With r2SCAN meta-GGA, we obtain for the Sr-Pd-Pb compound Sr4PdPb in Pmn2_1, #31 a calculated energy band gap of 0.00 eV. With PBE+D3(BJ), we obtain for a sheet of Ni2STe in R3m (4 layers) a calculated energy band gap of 0.00 eV. Calculations on CSi5 in I-4m2 with DFT (PBEsol) yield an electronic density of states near the Fermi level (within about 0.4 eV) of 0.104 states/eV per atom. Calculations on the (001) surface of wolframite-type MnMoO4 in P2/c (7.5 Å film) with LDA+U (remark: not the ground state; doubtful: it includes the strain energy of another functional's geometry) yield a surface energy per unit area of 1.47 J m-2. With PBE+D3(BJ), we obtain for a sheet of ε-InSe in P-6m2 (1 layer) a ΔHf of -0.41 eV atom⁻¹. Calculations on the (0001) surface plane of niobium telluride Nb3Te4 in P6_3/m, #176 (t_film = 3.6 Å) with r2SCAN+rVV10 yield an electronic density of states near the Fermi level (within about 0.2 eV) of 0.542 states/eV per atom. With PET-MAD-S 1.6 (machine-learned potential), we obtain for the scandium indium nitride Sc5InN6 in C2/m, #12 a ΔHf of -1.84 eV atom⁻¹. With DFT (PBE), we obtain for a neutral interstitial H atom (H_i) in alpha-Ga4GeO8 (26-atom supercell, referenced to the pure elements) (remark: doubtful: it includes the strain energy of another functional's geometry) a defect formation energy of 1.21 eV.